First-principles data

r2SCAN+U+rVV10 run on WMoO6 in P-1, (104) surface finished: surface energy per unit area = 0.6 J m⁻²
DFT-r2SCAN run on FeCo2Pd3 in P4/mmm, (101) surface finished: surface energy per unit area = 2.1 J m⁻²
DFT-PBEsol run on (001)-oriented LiPt₄CuZnAl surface in P4/mmm finished: surface energy per unit area = 1.6 J m⁻²
r2SCAN+D4 run on (301̄)-oriented Nb₃Te₂Br₄ surface in P1̄ finished: surface energy per unit area = 0.2 J m⁻²
DFT-r2SCAN run on (100)-oriented Bi₂Mn₃InO₁₁ surface in Pn3̄ finished: surface energy per unit area = 1.0 J m⁻²
r2SCAN+U+rVV10 run on (110)-oriented Cu₂InO₄ surface in I4₁/a (remark: may be polar) finished: surface energy per unit area = 1.7 J m⁻²
r2SCAN+D4 run on (011̄8)-oriented 3R-TaSe₂ surface finished: surface energy per unit area = 0.6 J m⁻²
DFT-r2SCAN run on (310)-oriented ZnBe₂O₃ surface in Cmc2₁ finished: surface energy per unit area = 1.4 J m⁻²
r2SCAN+rVV10 run on (310)-oriented RaTaO₃ surface in Pm3̄m finished: surface energy per unit area = 1.4 J m⁻²
r2SCAN+rVV10 run on (0001)-oriented SrIBr surface in P3̄m1, another termination finished: surface energy per unit area = 0.1 J m⁻²
DFT-r2SCAN run on (501)-oriented TiO₂ surface in Pbca (remark: perhaps lowered by a distortion) finished: surface energy per unit area = 1.1 J m⁻²; vs lab value: TiO2 (rutile, P42/mnm): mean surface energy 2.2 J/m² (surface enthalpy)
r2SCAN+rVV10 run on (001)-oriented NaIr₃GaAl₂ surface in P4/nmm finished: surface energy per unit area = 0.3 J m⁻²
DFT-r2SCAN run on C14 HfAl2 in P63/mmc, (21-30) surface finished: surface energy per unit area = 1.9 J m⁻²
DFT-r2SCAN run on NdCu2O4 in C2/c, (21-1) surface (remark: may be polar) finished: surface energy per unit area = 1.2 J m⁻²
DFT-r2SCAN run on (110)-oriented Ta₇SnO surface in I4̄m2 finished: surface energy per unit area = 2.1 J m⁻²
r2SCAN+U run on (112̄)-oriented Y₂NiHfO₆ surface in P2₁/c finished: surface energy per unit area = 1.4 J m⁻²